Calculated properties

At the MACE-MPA-0 (machine-learned potential) level, PdNi (space group C2/m, #12) shows a lowest optical phonon frequency at Γ (imaginary shown as negative) of 87.16 cm-1. At the SevenNet-l3i5 (machine-learned potential) level, Ti₂CuAl (space group Pmmm, #47) shows a lowest optical phonon frequency at Γ (imaginary shown as negative) of 126.7 cm-1. According to PET-OMat-S (machine-learned potential), TiVO₄ (space group P4̄2₁m, #113) has a lowest optical phonon frequency at Γ (imaginary shown as negative) of -92.29 cm-1. At the PET-OMat-S (machine-learned potential) level, TaNbAsP (space group Imm2) shows a lowest optical phonon frequency at Γ (imaginary shown as negative) of 151.6 cm-1. At the GGA-PBEsol level, TiCuAl₃ (space group P3m1, #156) shows a lowest optical phonon frequency at Γ (imaginary shown as negative) of 133.3 cm-1. At the GGA-PBEsol level, Ni2GeSi (space group P21/m) shows a lowest optical phonon frequency at Γ (imaginary shown as negative) of 126.9 cm-1. According to GGA-PBE, MoSiC₂ (space group R3m, #160) has a lowest optical phonon frequency at Γ (imaginary shown as negative) of 138.7 cm-1. At the rev-vdW-DF2 level, a free-standing 2D crystal of 2H graphite (C) (2-layer) shows a lowest optical phonon frequency at Γ (imaginary shown as negative) of 33.20 cm-1. At the GGA-PBE level, MnFeSe₂ (space group P3̄m1, #164) shows a lowest optical phonon frequency at Γ (imaginary shown as negative) of 117.6 cm-1. According to PET-OMat-S (machine-learned potential), HfTiNbN₃ (space group Imm2, #44) has a lowest optical phonon frequency at Γ (imaginary shown as negative) of 112.8 cm-1. According to SevenNet-0 (machine-learned potential), RuPdGe₂ (space group P2₁, #4) has a lowest optical phonon frequency at Γ (imaginary shown as negative) of 54.39 cm-1. According to GGA-PBE, Sc2TaNbN4 (space group P-6m2) has a lowest optical phonon frequency at Γ (imaginary shown as negative) of 114.0 cm-1. At the GGA-PBE level, TiWN (space group P3m1, #156) shows a lowest optical phonon frequency at Γ (imaginary shown as negative) of 163.4 cm-1. According to GGA-PBE, In2CTe (space group R3m) has a lowest optical phonon frequency at Γ (imaginary shown as negative) of 55.67 cm-1. According to MACE-MPA-0 (machine-learned potential), Zn₂SiO₄ (space group Pbam, #55) has a lowest optical phonon frequency at Γ (imaginary shown as negative) of 54.63 cm-1. According to PET-OMAD-S (machine-learned potential), SnSi₂Ge₃ (space group I4̄m2, #119) has a lowest optical phonon frequency at Γ (imaginary shown as negative) of 52.96 cm-1. At the MACE-MPA-0 (machine-learned potential) level, CrFeAs (space group P4/nmm, #129) shows a lowest optical phonon frequency at Γ (imaginary shown as negative) of 110.2 cm-1. At the GGA-PBE level, InGaS₃ (space group R3c, #161) shows a lowest optical phonon frequency at Γ (imaginary shown as negative) of 61.71 cm-1. According to MACE-MPA-0 (machine-learned potential), Au₂AgSn (space group P6̄m2, #187) has a lowest optical phonon frequency at Γ (imaginary shown as negative) of 63.93 cm-1. At the PET-MAD-S 1.6 (machine-learned potential) level, Ti2VC2N (space group I4mm) shows a lowest optical phonon frequency at Γ (imaginary shown as negative) of 177.8 cm-1. At the SevenNet-l3i5 (machine-learned potential) level, RuCuAl₄ (space group R3̄m, #166) shows a lowest optical phonon frequency at Γ (imaginary shown as negative) of 58.64 cm-1. According to MEAM (force field), Fe₃Ni₂ (space group Immm, #71) (remark: doubtful: it relaxed to a cell whose proportions differ from the given one's by over 8%) has a lowest optical phonon frequency at Γ (imaginary shown as negative) of 122.0 cm-1. According to GGA-PBEsol, HfMoN₂ (space group P6̄m2, #187) has a lowest optical phonon frequency at Γ (imaginary shown as negative) of 156.3 cm-1. According to PET-OMAD-S (machine-learned potential), K2HCl (space group R-3m) has a lowest optical phonon frequency at Γ (imaginary shown as negative) of 90.30 cm-1.